Compound  Case  Method  Remark  Result
Ru(0001) surface with a 1/4 ML p(2×2) oxygen adlayer in hcp hollow sites  surface Ru atom (bonded to H and 9 Ru, and to Si of the adsorbate; 1.1 Å below the adsorbate-free surface's top heavy atom; one of 4 alike) beside reacted Si2H6 (split into 2 × SiH2 (on O and Ru) and 2 × H (on Ru)), coverage 0.99 per nm²  r²SCAN+rVV10  other products may be lower  bonded Ru–H distance 1.68 Å; smallest bond length d(Ru–Ru) 2.63 Å; longest Ru–Ru bond 2.75 Å; Ru(surface)-Si(adsorbate) bond distance 2.42 Å
clean RuAl(110) surface  surface Ru atom (bonded to H, 6 Al and 4 Ru; level with the adsorbate-free surface's top heavy atom; one of 2 alike) beside reacted SiH2Cl2 (split into ClSi (on Ru), 2 × H (on Ru) and Cl (on Al and Ru)), coverage 1.00 per nm²  r²SCAN+rVV10  other products may be lower  bonded Ru–H distance 1.86 Å; shortest Ru-Al bond distance 2.54 Å; largest bonded Ru–Al distance 2.60 Å; smallest bond length d(Ru–Ru) 2.96 Å; longest Ru–Ru bond 3.02 Å